Simulation summary

| Crystal | Symmetry | System | Functional | Result | experimental value |
|---|---|---|---|---|---|
| Ta3Si4C5Ge2 | Cm, #8 | - | PET-OMat-S (machine-learned potential) | wavenumber of the lowest-lying optical phonon at the Brillouin zone centre (negative if imaginary) -32.52 1/cm | - |
| Hf2ZrSnO8 | P-42m, #111 | - | SevenNet-0 (machine-learned potential) | wavenumber of the lowest-lying optical phonon at the Brillouin zone centre (negative if imaginary) -27.41 1/cm | - |
| Al2PAs | R3m, #160 | (0001)-plane biaxial strain: +4.5% | DFT (PBEsol) | wavenumber of the lowest-lying optical phonon at the Brillouin zone centre (negative if imaginary) 88.80 1/cm | - |
| Si3Ge3N8 | R3 | - | SevenNet-0 (machine-learned potential) | wavenumber of the lowest-lying optical phonon at the Brillouin zone centre (negative if imaginary) 163.7 1/cm | - |
| hexagonal diamond silicon | - | (0001)-plane biaxial strain: -1.5% | r2SCAN meta-GGA | wavenumber of the lowest-lying optical phonon at the Brillouin zone centre (negative if imaginary) 107.4 1/cm | - |
| ScAu2 | I4/mmm, #139 | - | DFT (PBEsol) | wavenumber of the lowest-lying optical phonon at the Brillouin zone centre (negative if imaginary) 97.86 1/cm | - |
| HfTi3C2N2 | Pmm2, #25 | - | GFN1-xTB (tight binding) | wavenumber of the lowest-lying optical phonon at the Brillouin zone centre (negative if imaginary) 136.7 1/cm | - |
| HZO (HfZrO4) | P-4m2, #115 | external pressure of 3 GPa | DFT (PBEsol) | wavenumber of the lowest-lying optical phonon at the Brillouin zone centre (negative if imaginary) 108.2 1/cm | - |
| anatase TiO2 | I41/amd | at 6 GPa | DFT (PBEsol) | wavenumber of the lowest-lying optical phonon at the Brillouin zone centre (negative if imaginary) 152.0 1/cm; average high-frequency dielectric constant 6.706; zero-frequency electronic refractive index (directional average) 2.590; refractive index difference ne − no -0.129 | TiO2 (anatase, I41/amd) at ambient pressure: electronic permittivity = 6.25 (at 600 nm), refractive index = 2.55 (visible), size of the birefringence = 0.073 (at 589 nm, uniaxial negative) |
| In2GaAsSb2 | Imm2 | +1.2% biaxial strain in the (010) plane | DFT (PBEsol) | wavenumber of the lowest-lying optical phonon at the Brillouin zone centre (negative if imaginary) 40.02 1/cm | - |
| Al4SeS3 | P3m1, #156 | - | PET-OMAD-S+D3(BJ) (machine-learned potential) | wavenumber of the lowest-lying optical phonon at the Brillouin zone centre (negative if imaginary) -46.45 1/cm | - |
| YBaCuCrO5 | P4mm | - | PET-OMat-S (machine-learned potential) | wavenumber of the lowest-lying optical phonon at the Brillouin zone centre (negative if imaginary) 82.16 1/cm | - |